Calculated properties

compound & symmetry & case & functional & result \\
\hline
trigonal Si$_{3}$CGe$_{2}$ & P3m1, no. 156 & - & DFT (PBE) & density of states within about 0.2 eV of the Fermi energy 0.132 states/eV per atom \\
orthorhombic Zr$_{3}$WRu$_{2}$Si$_{3}$ & Amm2, no. 38 & - & r2SCAN meta-GGA & density of states within about 0.2 eV of the Fermi energy 0.357 states/eV per atom \\
TiAl$_{2}$ & - & (010) film, ~12 Å thick & DFT (PBEsol) & density of states within about 0.2 eV of the Fermi energy 0.466 states/eV per atom \\
GeSiC & Imm2 & (010) surface, 6.8 Å film & DFT (PBEsol) & density of states within about 0.2 eV of the Fermi energy 0.165 states/eV per atom \\
Ca2N & R-3m & (11-20) surface, 5.3 Å film & DFT-LDA & density of states within about 0.2 eV of the Fermi energy 0.629 states/eV per atom \\
Al & - & (001) slab, t$_{film}$ = 10.0 Å & DFT (PBEsol) & density of states within about 0.2 eV of the Fermi energy 0.476 states/eV per atom \\
rhombohedral ZrNb$_{3}$C$_{4}$ & R$\bar{3}$m, no. 166 & - & DFT (PBE) & density of states within about 0.2 eV of the Fermi energy 0.326 states/eV per atom \\
L12 Pd3Fe & Pm-3m & (111) surface, 11.2 Å film & DFT (PBE) & density of states within about 0.2 eV of the Fermi energy 0.960 states/eV per atom; spin polarization near E$_{F}$ -52.82 %; maximum local spin moment 3.301 μ_B \\
trigonal Ga$_{3}$NAs$_{2}$ & P3m1, no. 156 & - & MS2 & density of states within about 0.2 eV of the Fermi energy 0.090 states/eV per atom \\
hexagonal Ti$_{3}$Se$_{4}$ & P6$_{3}$/m, no. 176 & (0001) slab, t$_{film}$ = 3.6 Å & DFT (PBE) & density of states within about 0.2 eV of the Fermi energy 0.871 states/eV per atom \\
monoclinic IrRhPd$_{2}$ & C2/m, no. 12 & (010) slab, t$_{film}$ = 6.8 Å & DFT (PBEsol) & density of states within about 0.2 eV of the Fermi energy 1.835 states/eV per atom \\
hexagonal ordered Ta$_{0.5}$Nb$_{0.5}$N & P$\bar{6}$m2, no. 187 & - & DFT (PBE) & density of states within about 0.2 eV of the Fermi energy 0.194 states/eV per atom; ⟨v$_{F}$⟩ 4.294 10⁵ m/s; Hill-averaged shear modulus G$_{H}$ 205.1 GPa; Hill-averaged Young's modulus 509.0 GPa; elastic constant C$_{11}$ 608.1 GPa; elastic constant C$_{12}$ 214.4 GPa \\